PBEsol run on rhombohedral N₃Ta₂V (R32, no. 155) finished: bulk modulus = 357 GPa
PBEsol run on trigonal Cu₃Ni₂Pt (P3m1, no. 156) finished: bulk modulus = 206 GPa
PET-OMat-S (machine-learned potential) run on tetragonal AuPdPtTi (I-4m2, no. 119) finished: bulk modulus = 193 GPa
PET-MAD-S 1.6 (machine-learned potential) run on ZnInSiN3 (Cc) finished: bulk modulus = 176 GPa
PBEsol run on hexagonal AuIr₂Mg₃Y₃ (P-62m, no. 189) finished: bulk modulus = 93 GPa
PBEsol run on monoclinic C₂Sc₂V (C2/c, no. 15) finished: bulk modulus = 142 GPa
PET-OMat-S (machine-learned potential) run on hexagonal Cu₃Ga₆La₂ (P-62m, no. 189) finished: bulk modulus = 72 GPa
EAM (force field) run on cubic Cu₁₂NiPt₃ (Im-3m, no. 229) finished: bulk modulus = 157 GPa
PET-MAD-S 1.6 (machine-learned potential) run on HgZnSe2 (Cm) finished: bulk modulus = 53 GPa
PET-MAD-S 1.6 (machine-learned potential) run on hexagonal AlGa₂N₂P (P6₃mc, no. 186) finished: bulk modulus = 142 GPa
PBEsol run on FeCo6Ni5 (Immm) finished: bulk modulus = 232 GPa
PET-MAD-S 1.6 (machine-learned potential) run on Cd2SnGeP4 (I-4) finished: bulk modulus = 66 GPa
MACE-MPA-0 (machine-learned potential) run on rhombohedral Fe₆HfV₆W₄Zr₇ (R3m, no. 160) finished: bulk modulus = 152 GPa
PET-OMAD-S (machine-learned potential) run on Zr8CN2 (C2/m) finished: bulk modulus = 128 GPa
PET-OMAD-S (machine-learned potential) run on tetragonal CuGa₃P₂Se₂ (P-4m2, no. 115) finished: bulk modulus = 73 GPa
PET-MAD-S 1.6 (machine-learned potential) run on LiMg3Rh4Zn4 (Cm) finished: bulk modulus = 110 GPa